Gd2B3C2 (Cmmm); r2SCAN; 2p-projected electron count per C site in the occupied bands 3.4; normalized first moment of the occupied C 2p projected density of states about EF -4.59 eV
Co5Ni3 (Cmmm); r2SCAN; 3d-projected electron count per Co site in the occupied bands 7.7; normalized first moment of the occupied Co 3d projected density of states about EF -2.96 eV; 3d-projected electron count per Ni site in the occupied bands 8.8; normalized first moment of the occupied Ni 3d projected density of states about EF -2.36 eV
AgSe4Te2 (P-1); r2SCAN+rVV10; 4d-projected electron count per Ag site in the occupied bands 9.8; normalized first moment of the occupied Ag 4d projected density of states about EF -4.14 eV; 5s-projected electron count per Te site in the occupied bands 2.0; normalized first moment of the occupied Te 5s projected density of states about EF -11.56 eV; 5p-projected electron count per Te site in the occupied bands 3.4; 4p-projected electron count per Se site in the occupied bands 4.4
LaPd2Ag (Pmmn); r2SCAN; 5d-projected electron count per La site in the occupied bands 2.1; normalized first moment of the occupied La 5d projected density of states about EF -2.60 eV; 4f-projected electron count per La site in the occupied bands 0.2; normalized first moment of the occupied La 4f projected density of states about EF -2.56 eV; 4d-projected electron count per Pd site in the occupied bands 9.3; normalized first moment of the occupied Pd 4d projected density of states about EF -2.86 eV
Ba2Pd6CuP (R-3m); r2SCAN; 5p-projected electron count per Ba site in the occupied bands 6.0; normalized first moment of the occupied Ba 5p projected density of states about EF -13.57 eV; 4d-projected electron count per Pd site in the occupied bands 9.4; normalized first moment of the occupied Pd 4d projected density of states about EF -2.82 eV; 3d-projected electron count per Cu site in the occupied bands 9.8; normalized first moment of the occupied Cu 3d projected density of states about EF -2.66 eV
CeCuKTe4 (P4/nmm); r2SCAN+rVV10; 3p-projected electron count per K site in the occupied bands 6.0; normalized first moment of the occupied K 3p projected density of states about EF -14.38 eV; 5d-projected electron count per Ce site in the occupied bands 2.0; 4f-projected electron count per Ce site in the occupied bands 1.2; normalized first moment of the occupied Ce 4f projected density of states about EF -0.52 eV; 3d-projected electron count per Cu site in the occupied bands 9.8
As4HfPd4TiZr (Pm); r2SCAN; 4d-projected electron count per Pd site in the occupied bands 9.2; normalized first moment of the occupied Pd 4d projected density of states about EF -3.74 eV; 4s-projected electron count per As site in the occupied bands 1.6; normalized first moment of the occupied As 4s projected density of states about EF -12.08 eV; 4p-projected electron count per As site in the occupied bands 3.7; normalized first moment of the occupied As 4p projected density of states about EF -4.15 eV
PaSr2Te6Tl3 (C2/m); r2SCAN+rVV10; 5s-projected electron count per Te site in the occupied bands 1.7; mean energy of the filled tellurium 5s states measured from the valence band edge -10.29 eV; 5p-projected electron count per Te site in the occupied bands 4.6; mean energy of the filled tellurium 5p states measured from the valence band edge -1.76 eV
GePt2Sc (Cmcm); r2SCAN; 4p-projected electron count per Ge site in the occupied bands 3.0; normalized first moment of the occupied Ge 4p projected density of states about EF -4.59 eV
SrAu2Zn2In (P-3m1); r2SCAN; 5d-projected electron count per Au site in the occupied bands 9.7; normalized first moment of the occupied Au 5d projected density of states about EF -4.93 eV; 3d-projected electron count per Zn site in the occupied bands 10; normalized first moment of the occupied Zn 3d projected density of states about EF -7.63 eV; 5s-projected electron count per In site in the occupied bands 1.6; normalized first moment of the occupied In 5s projected density of states about EF -5.68 eV
Au5LaY4 (P4/mmm); r2SCAN; 5d-projected electron count per La site in the occupied bands 2.3; normalized first moment of the occupied La 5d projected density of states about EF -2.19 eV; 4f-projected electron count per La site in the occupied bands 0.2; normalized first moment of the occupied La 4f projected density of states about EF -1.88 eV; 4d-projected electron count per Y site in the occupied bands 2.1; normalized first moment of the occupied Y 4d projected density of states about EF -2.65 eV
AlHfScZn (F-43m); r2SCAN; 3p-projected electron count per Al site in the occupied bands 2.7; normalized first moment of the occupied Al 3p projected density of states about EF -2.65 eV
Li2PbPdCl8 (P-1); r2SCAN+rVV10; 6s-projected electron count per Pb site in the occupied bands 2.0; mean energy of the filled lead 6s states measured from the valence band edge -6.06 eV; 6p-projected electron count per Pb site in the occupied bands 1.2; 4d-projected electron count per Pd site in the occupied bands 8.3; mean energy of the filled palladium 4d states measured from the valence band edge -3.99 eV; 3p-projected electron count per Cl site in the occupied bands 5.4
CeAgCl5 (C2/c); r2SCAN+rVV10; 4d-projected electron count per Ag site in the occupied bands 9.8; mean energy of the filled silver 4d states measured from the valence band edge -1.57 eV; 5d-projected electron count per Ce site in the occupied bands 1.9; 4f-projected electron count per Ce site in the occupied bands 1.0; mean energy of the filled cerium 4f states measured from the valence band edge -1.38 eV; 3p-projected electron count per Cl site in the occupied bands 5.3
Al5Ca2SnSr3 (P-6m2); r2SCAN; 3p-projected electron count per Al site in the occupied bands 2.6; normalized first moment of the occupied Al 3p projected density of states about EF -2.29 eV; 5s-projected electron count per Sn site in the occupied bands 1.7; normalized first moment of the occupied Sn 5s projected density of states about EF -6.71 eV; 5p-projected electron count per Sn site in the occupied bands 4.1; normalized first moment of the occupied Sn 5p projected density of states about EF -1.21 eV
K2UPuS4 (P2/m); r2SCAN+rVV10; 3p-projected electron count per K site in the occupied bands 6.0; normalized first moment of the occupied K 3p projected density of states about EF -15.00 eV; 6d-projected electron count per U site in the occupied bands 2.1; 5f-projected electron count per U site in the occupied bands 3.1; normalized first moment of the occupied U 5f projected density of states about EF -0.70 eV; 6d-projected electron count per Pu site in the occupied bands 2.0
BBr4K (Pmn21); r2SCAN+rVV10; 3p-projected electron count per K site in the occupied bands 6.0; mean energy of the filled potassium 3p states measured from the valence band edge -12.20 eV; 2p-projected electron count per B site in the occupied bands 2.2; 4p-projected electron count per Br site in the occupied bands 5.3; mean energy of the filled bromine 4p states measured from the valence band edge -1.61 eV
Ag2Ca8Ga (Cm); r2SCAN; 4d-projected electron count per Ag site in the occupied bands 9.9; normalized first moment of the occupied Ag 4d projected density of states about EF -5.09 eV; 4s-projected electron count per Ga site in the occupied bands 1.7; normalized first moment of the occupied Ga 4s projected density of states about EF -5.79 eV; 4p-projected electron count per Ga site in the occupied bands 3.8; normalized first moment of the occupied Ga 4p projected density of states about EF -1.16 eV
F7HIRb (P-1); r2SCAN; 4p-projected electron count per Rb site in the occupied bands 6.0; mean energy of the filled rubidium 4p states measured from the valence band edge -7.14 eV; 1s-projected electron count per H site in the occupied bands 0.3; mean energy of the filled hydrogen 1s states measured from the valence band edge -5.47 eV; 5p-projected electron count per I site in the occupied bands 1.8; mean energy of the filled iodine 5p states measured from the valence band edge -6.06 eV
K3NpO8 (P21/c); r2SCAN; 3p-projected electron count per K site in the occupied bands 6.0; mean energy of the filled potassium 3p states measured from the valence band edge -12.69 eV; 6d-projected electron count per Np site in the occupied bands 1.7; mean energy of the filled neptunium 6d states measured from the valence band edge -4.06 eV; 5f-projected electron count per Np site in the occupied bands 3.7; mean energy of the filled neptunium 5f states measured from the valence band edge -2.63 eV
Bi2Sn6Sr (C2/m); r2SCAN+rVV10; 6p-projected electron count per Bi site in the occupied bands 3.3; normalized first moment of the occupied Bi 6p projected density of states about EF -2.54 eV
ClNTh (P4/nmm); r2SCAN; 6d-projected electron count per Th site in the occupied bands 1.8; mean energy of the filled thorium 6d states measured from the valence band edge -2.91 eV; 5f-projected electron count per Th site in the occupied bands 0.7; mean energy of the filled thorium 5f states measured from the valence band edge -1.39 eV; 2p-projected electron count per N site in the occupied bands 3.8; mean energy of the filled nitrogen 2p states measured from the valence band edge -1.42 eV
La5Ir2Pt2 (Cmce); r2SCAN; 5d-projected electron count per La site in the occupied bands 2.1; normalized first moment of the occupied La 5d projected density of states about EF -2.60 eV; 4f-projected electron count per La site in the occupied bands 0.2; normalized first moment of the occupied La 4f projected density of states about EF -2.23 eV; 5d-projected electron count per Ir site in the occupied bands 8.1; normalized first moment of the occupied Ir 5d projected density of states about EF -2.48 eV
La4S8ScY3 (R-3m); r2SCAN; 5d-projected electron count per La site in the occupied bands 2.2; 4f-projected electron count per La site in the occupied bands 0.2; normalized first moment of the occupied La 4f projected density of states about EF -2.42 eV; 4d-projected electron count per Y site in the occupied bands 2.0; 3d-projected electron count per Sc site in the occupied bands 1.8; normalized first moment of the occupied Sc 3d projected density of states about EF -3.30 eV